Computed values

compound; space group; system; functional; remark; result
a-InGaZnO₄ (cooling rate 270 K/ps); -; O atom (bonded to 1 In and 2 Ga at 1.84 to 2.06 Å), pristine structure from quench run 2; LAK on r2SCAN geometries; "such values missed their lab check; a learned potential made the glass"; quadrupole coupling C_Q of ¹⁷O 5.25 MHz
orthorhombic Ir₃Si₅Y₂; Ibam, #72; after r2SCAN structural relaxation, unit cell with c < a < b; LAK; -; mean Fermi velocity 3.88 ×10⁵ m/s
clean Ru(0001); -; "(cyclopentadienyl)tris(dimethylamido)hafnium adsorbed on a full inhibitor layer of hexanethiol (bound by HexSH → C6H13S* + ½ H2; 5.7 per nm²), less one molecule per cell,, in-plane cell area 1.57 nm², pressure of the gas 10 Pa"; transition-state theory on r2SCAN+rVV10; "not checked against measurements; with estimated vibrations"; log10 of the equilibrium fractional coverage by the intact molecule, ignoring reactions (250 °C) -9.2
fifth transition state in the aqueous cleavage of the Si-N bond of Si(NH2)2F-NHSiH3 (a cluster model of silicon nitride) by water; -; "6 further explicit waters, in pure water, associative path; at this point: H transfer"; ωB97M-V/SMD//B3LYP-D4; -; "Si-N Wiberg bond order (bond to the leaving group) 0.43; intrinsic atomic orbital charge on the central Si 1.81 e; intrinsic atomic orbital charge on the leaving N -0.94 e"
hydroxylated wurtzite ZnO(0001), with 5.6 bridging OH per nm²; -; reaction O-H* + Hf(NMe2)4 → O-Hf(NMe2)3* + HNMe2 (Hf(NMe2)4 = tetrakis(dimethylamido)hafnium), 1.08 nm² cell; HSE06-D3(BJ)//r2SCAN+rVV10; "r2SCAN+rVV10 missed its lab check on barriers; crowded by its periodic images; includes a rearrangement of the surface; the polar slab has an unscreened field"; activation barrier (from the adsorbed state) 0.43 eV
the reaction N2* → 2 N* on Al-terminated Al3Ta(110); -; -; rev-vdW-DF2; this method missed its lab check; "activation barrier from the adsorbed reactant 0.18 eV; energy of the transition state relative to the gas-phase reactant 0.07 eV"
antipolar Pbca-HfO₂ with 9.38% of the host cations replaced by magnesium and 4.69% of the oxygen sites left vacant to compensate; -; fully relaxed, single Hf₂₉Mg₃O₆₁ SQS; HSE06 on r2SCAN+rVV10 geometries; not checked against measurements; "highest filled level relative to the polar Pca21 phase's (aligned at the anions) -0.21 eV; lowest empty level relative to the polar Pca21 phase's (aligned at the anions) 0.33 eV"
equilibrium [Ge(C₂H₃O₂)(OH)₄]⁻(aq) + H₂O ⇌ [Ge(C₂H₃O₂)(OH)₅]²⁻(aq) + H⁺(aq); -; ligand, in any protonation state: acetate; ωB97M-V/SMD//B3LYP-D4 with 12 explicit outer waters; "this method missed its lab check; the method's mean absolute error on like measurements is 1.6 log units"; "pKa at 25 °C 9.7; standard Gibbs energy of reaction at 25 °C 55.4 kJ/mol"
cubic AlRu; Pm3̄m, #221; freestanding (110) thin film (t = 0.63 nm), 3-atomic-layer slab, ordered N adsorption on the top side at a coverage of 7.9 × 10¹⁴ atoms/cm²; PBEsol on rescaled r2SCAN geometries; -; density of states at the Fermi level (per atom of the conductor) 0.706 states/(eV atom)
amorphous SiO₂ surface with an OH density of 4.1 nm⁻²; -; "reaction O-H* + MoOF4 → O-MoOF3* + HF at a full inhibitor layer of bis(dimethylamino)dimethylsilane (bound by SiMe2(NMe2)2 + H* → SiC4H12N* + C2H7N; 2.1 per nm²), less one molecule per cell,, 1.45 nm² surface unit cell"; r2SCAN+rVV10; "one patch of a glass that a learned potential made; the reference layer relaxed to a lower form; the slab has a lower form"; "Bader charge of the reacting Mo atom at the transition state 3.00 e; Bader charge of the reacting F atom at the transition state -0.75 e"
the product complex of the gas-phase reaction WF6 + Si(OH)(NH2)3 → W(OSi(NH2)3)F5 + HF; -; "singlet; second reactant: a molecular model of a silanol on nitride; surface modeled: silicon nitride"; ωB97X-D3(BJ); -; "W-F distance (bond that the reaction breaks) 5.29 Å; W-F Mayer bond order (bond that the reaction breaks) 0.00; H-O distance (bond that the reaction breaks) 3.31 Å; H-O Mayer bond order (bond that the reaction breaks) 0.00; W-O distance (bond that the reaction forms) 1.81 Å; W-O Mayer bond order (bond that the reaction forms) 1.33"
cubic CSi; F4̄3m, #216; fully relaxed (111)[112̄] shear deformation; r²SCAN; -; "distance between the Si-C neighbours that the load stretches most (at 0% shear strain) 1.886 Å; distance between the Si-C neighbours that the load stretches most (at 1.4% shear strain) 1.886 Å; distance between the Si-C neighbours that the load stretches most (at 3.5% shear strain) 1.887 Å; distance between the Si-C neighbours that the load stretches most (at 7% shear strain) 1.890 Å; distance between the Si-C neighbours that the load stretches most (at 10.5% shear strain) 1.894 Å; distance between the Si-C neighbours that the load stretches most (at 14% shear strain) 1.900 Å"